Simulation summary

Task: estimate the LAK on r2SCAN geometries result for SiGe (F-43m) at a substitutional Ga doping level of 2.2×10²⁰ cm⁻³ (Ge-site dopant fraction x = 0.926%) (ordered-alloy model without spin-orbit coupling, periodic arrangement of neutral dopant atoms, undoped bulk r2SCAN cell dimensions) (remark: not checked against measurements).
Answer: number of delocalised holes introduced per dopant 1

Task: estimate the TASK on r2SCAN geometries result for Zn-doped GaAs (F-43m, 6.25% of Ga sites substituted, 1.4×10²¹ cm⁻³) (periodic dopants in the neutral charge state, lattice vectors of the r2SCAN-relaxed undoped host, spin-orbit effects omitted) (remark: not checked against measurements).
Answer: number of delocalised holes introduced per dopant 1

Q: What does r2SCAN give for B-doped SiGe (F-43m, 6.25% of Si sites substituted, 1.5×10²¹ cm⁻³) (ordered-alloy model without spin-orbit coupling, periodic arrangement of neutral dopant atoms, undoped bulk r2SCAN cell dimensions) (remark: not checked against measurements)?
A: The number of delocalised holes introduced per dopant is 1.

Task: estimate the LAK on r2SCAN geometries result for 1.5×10²¹ cm⁻³ B-doped Si3Ge (P-4m2 host, Si-site dopant fraction 4.17%) (ordered alloy, periodic array of neutral dopants, site beside 4 Si, at the undoped r2SCAN lattice, site symmetry -42m, no spin-orbit coupling) (remark: not checked against measurements; another form is close in energy, and other methods may prefer it).
Answer: number of delocalised holes introduced per dopant 1

Task: estimate the TASK on r2SCAN geometries result for InAs (F-43m) at a substitutional Ge doping level of 2.8×10²⁰ cm⁻³ (As-site dopant fraction x = 1.56%) (non-SOC calculation, ordered array of charge-neutral dopants, undoped r2SCAN+rVV10 cell parameters) (remark: not checked against measurements).
Answer: number of delocalised holes introduced per dopant 1

Task: estimate the TASK on r2SCAN+rVV10 geometries result for hexagonal 2H-WS2 (P63/mmc) with W sites 4.17% occupied by Ta (7.7×10²⁰ dopants/cm³) (bulk layered material, ordered neutral dopants, lattice constants fixed at pristine r2SCAN+rVV10 values, SOC neglected) (remark: not checked against measurements).
Answer: number of delocalised holes introduced per dopant 1

Q: What does TASK on r2SCAN+rVV10 geometries give for hexagonal 2H-MoSe2 (P63/mmc) with Se sites 1.56% occupied by P (5.0×10²⁰ dopants/cm³) (bulk layered material, ordered neutral dopants, lattice constants fixed at pristine r2SCAN+rVV10 values, SOC neglected) (remark: not checked against measurements)?
A: The number of delocalised holes introduced per dopant is 1.

Q: What does HSE06 on r2SCAN geometries give for diamond-cubic Si (Fd-3m) with 3.12% of its atoms replaced by Al (1.5×10²¹ cm⁻³) (periodic dopants in the neutral charge state, lattice vectors of the r2SCAN-relaxed undoped host, spin-orbit effects omitted) (remark: not checked against measurements)?
A: The number of delocalised holes introduced per dopant is 1 and the calculated host bandgap before doping is 1.142 eV.

Q: What does LAK on r2SCAN geometries give for InAs (F-43m) at a substitutional Cd doping level of 2.8×10²⁰ cm⁻³ (In-site dopant fraction x = 1.56%) (non-SOC calculation, ordered array of charge-neutral dopants, undoped r2SCAN+rVV10 cell parameters) (remark: not checked against measurements)?
A: The number of delocalised holes introduced per dopant is 1.

Q: What does r2SCAN give for SiGe (F-43m) at a substitutional In doping level of 8.7×10²⁰ cm⁻³ (Si-site dopant fraction x = 3.7%) (ordered-alloy model without spin-orbit coupling, periodic arrangement of neutral dopant atoms, undoped bulk r2SCAN cell dimensions) (remark: not checked against measurements)?
A: The number of delocalised holes introduced per dopant is 1.

Q: What does HSE06 on r2SCAN geometries give for SiGe (F-43m) at a substitutional In doping level of 8.7×10²⁰ cm⁻³ (Ge-site dopant fraction x = 3.7%) (ordered-alloy model without spin-orbit coupling, periodic arrangement of neutral dopant atoms, undoped bulk r2SCAN cell dimensions) (remark: not checked against measurements)?
A: The number of delocalised holes introduced per dopant is 1 and the calculated host bandgap before doping is 1.100 eV.

Task: estimate the LAK on r2SCAN+rVV10 geometries result for 2H-MoS2 (P63/mmc) with V on 2% of the Mo sites (3.7×10²⁰ cm⁻³) (bulk layered crystal, periodic array of neutral dopants, at the undoped r2SCAN+rVV10 lattice, no spin-orbit coupling) (remark: not checked against measurements).
Answer: number of delocalised holes introduced per dopant 1

Q: What does HSE06 on r2SCAN geometries give for InAs (F-43m) at a substitutional Zn doping level of 5.6×10²⁰ cm⁻³ (In-site dopant fraction x = 3.12%) (non-SOC calculation, ordered array of charge-neutral dopants, undoped r2SCAN+rVV10 cell parameters) (remark: not checked against measurements)?
A: The number of delocalised holes introduced per dopant is 1 and the calculated host bandgap before doping is 0.385 eV.

Task: estimate the LAK on r2SCAN geometries result for InAs (F-43m) with Mg on 1.56% of the In sites (2.8×10²⁰ cm⁻³) (periodic array of neutral dopants, at the undoped r2SCAN+rVV10 lattice, no spin-orbit coupling) (remark: not checked against measurements).
Answer: number of delocalised holes introduced per dopant 1

Task: estimate the HSE06 on r2SCAN+rVV10 geometries result for hexagonal 2H-WS2 (P63/mmc) with S sites 1.56% occupied by P (5.7×10²⁰ dopants/cm³) (bulk layered material, ordered neutral dopants, lattice constants fixed at pristine r2SCAN+rVV10 values, SOC neglected) (remark: not checked against measurements).
Answer: number of delocalised holes introduced per dopant 1 and calculated host bandgap before doping 1.576 eV

Task: estimate the TASK on r2SCAN+rVV10 geometries result for 2H-WS2 (P63/mmc) doped on the S site to As/(As + S) = 6.25% (2.3×10²¹ cm⁻³) (bulk layered material, ordered neutral dopants, lattice constants fixed at pristine r2SCAN+rVV10 values, SOC neglected) (remark: not checked against measurements).
Answer: number of delocalised holes introduced per dopant 1

Q: What does r2SCAN give for Si (Fd-3m) with Al on 0.463% of the Si sites (2.3×10²⁰ cm⁻³) (periodic array of neutral dopants, at the undoped r2SCAN lattice, no spin-orbit coupling) (remark: not checked against measurements)?
A: The number of delocalised holes introduced per dopant is 1.

Q: What does HSE06 on r2SCAN geometries give for InAs (F-43m) at a substitutional Be doping level of 6.6×10²⁰ cm⁻³ (In-site dopant fraction x = 3.7%) (non-SOC calculation, ordered array of charge-neutral dopants, undoped r2SCAN+rVV10 cell parameters) (remark: not checked against measurements)?
A: The number of delocalised holes introduced per dopant is 1 and the calculated host bandgap before doping is 0.394 eV.

Task: estimate the TASK on r2SCAN geometries result for GaAs (F-43m) at a substitutional Be doping level of 3.4×10²⁰ cm⁻³ (Ga-site dopant fraction x = 1.56%) (periodic dopants in the neutral charge state, lattice vectors of the r2SCAN-relaxed undoped host, spin-orbit effects omitted) (remark: not checked against measurements).
Answer: number of delocalised holes introduced per dopant 1

Q: What does TASK on r2SCAN geometries give for In-doped Ge (Fd-3m, 6.8×10²⁰ cm⁻³, 1.56 at.% substitutional In) (neutral dopants on a regular lattice, r2SCAN cell of the dopant-free crystal, SOC off, L valley used for the CBM) (remark: not checked against measurements)?
A: The number of delocalised holes introduced per dopant is 1.

Task: estimate the TASK on r2SCAN geometries result for InAs (F-43m) at a substitutional C doping level of 5.6×10²⁰ cm⁻³ (As-site dopant fraction x = 3.12%) (non-SOC calculation, ordered array of charge-neutral dopants, undoped r2SCAN+rVV10 cell parameters) (remark: not checked against measurements).
Answer: number of delocalised holes introduced per dopant 1

Task: estimate the LAK on r2SCAN geometries result for 3C-SiC (F-43m) with Ga on 3.7% of the Si sites (1.8×10²¹ cm⁻³) (periodic array of neutral dopants, at the undoped r2SCAN lattice, no spin-orbit coupling) (remark: not checked against measurements).
Answer: number of delocalised holes introduced per dopant 1

Task: estimate the r2SCAN result for 1.5×10²¹ cm⁻³ Al-doped Si3Ge (P-4m2 host, Si-site dopant fraction 4.17%) (ordered alloy, periodic array of neutral dopants, site beside 2 Si and 2 Ge, at the undoped r2SCAN lattice, site symmetry mm2, no spin-orbit coupling) (remark: not checked against measurements; another form is close in energy, and other methods may prefer it).
Answer: number of delocalised holes introduced per dopant 1

Task: estimate the HSE06 on r2SCAN geometries result for Al-substituted 4H-SiC (P63mc, 6.25% of Si atoms replaced, dopant density 3.0×10²¹ cm⁻³) (uncharged dopants in a regular array, each on a hexagonal site next to 4 carbon atoms, r2SCAN lattice as before doping, 3m symmetry at the dopant, SOC ignored) (remark: not checked against measurements; another form is close in energy, and other methods may prefer it).
Answer: number of delocalised holes introduced per dopant 1

Q: What does LAK on r2SCAN geometries give for Ga-doped Ge (Fd-3m, 6.8×10²⁰ cm⁻³, 1.56 at.% substitutional Ga) (neutral dopants on a regular lattice, r2SCAN cell of the dopant-free crystal, SOC off, L valley used for the CBM) (remark: not checked against measurements)?
A: The number of delocalised holes introduced per dopant is 1.

Q: What does LAK on r2SCAN geometries give for SiGe (F-43m) at a substitutional Al doping level of 7.3×10²⁰ cm⁻³ (Si-site dopant fraction x = 3.12%) (ordered-alloy model without spin-orbit coupling, periodic arrangement of neutral dopant atoms, undoped bulk r2SCAN cell dimensions) (remark: not checked against measurements)?
A: The number of delocalised holes introduced per dopant is 1.

Q: What does r2SCAN on r2SCAN+rVV10 geometries give for 2H-WSe2 (P63/mmc) doped on the W site to Nb/(Nb + W) = 12.5% (2.0×10²¹ cm⁻³) (bulk layered material, ordered neutral dopants, lattice constants fixed at pristine r2SCAN+rVV10 values, SOC neglected) (remark: not checked against measurements)?
A: The number of delocalised holes introduced per dopant is 1.

Q: What does r2SCAN on r2SCAN+rVV10 geometries give for hexagonal 2H-WSe2 (P63/mmc) with W sites 4.17% occupied by Ta (6.7×10²⁰ dopants/cm³) (bulk layered material, ordered neutral dopants, lattice constants fixed at pristine r2SCAN+rVV10 values, SOC neglected) (remark: not checked against measurements)?
A: The number of delocalised holes introduced per dopant is 1.

Q: What does r2SCAN on r2SCAN+rVV10 geometries give for 2H-WS2 (P63/mmc) with P on 1% of the S sites (3.7×10²⁰ cm⁻³) (bulk layered crystal, periodic array of neutral dopants, at the undoped r2SCAN+rVV10 lattice, no spin-orbit coupling) (remark: not checked against measurements)?
A: The number of delocalised holes introduced per dopant is 1.

Q: What does TASK on r2SCAN geometries give for InP (F-43m) with Cd on 3.12% of the In sites (6.1×10²⁰ cm⁻³) (periodic array of neutral dopants, at the undoped r2SCAN+rVV10 lattice, no spin-orbit coupling) (remark: not checked against measurements)?
A: The number of delocalised holes introduced per dopant is 1.

Task: estimate the TASK on r2SCAN geometries result for diamond (space group Fd-3m) doped with 1.56 at.% substitutional boron on carbon sites (2.8×10²¹ atoms/cm³) (periodic dopants in the neutral charge state, lattice vectors of the r2SCAN-relaxed undoped host, spin-orbit effects omitted) (remark: not checked against measurements).
Answer: number of delocalised holes introduced per dopant 1

Q: What does LAK on r2SCAN geometries give for diamond-cubic Ge (Fd-3m) with 3.12% of its atoms replaced by In (1.4×10²¹ cm⁻³) (neutral dopants on a regular lattice, r2SCAN cell of the dopant-free crystal, SOC off, L valley used for the CBM) (remark: not checked against measurements)?
A: The number of delocalised holes introduced per dopant is 1.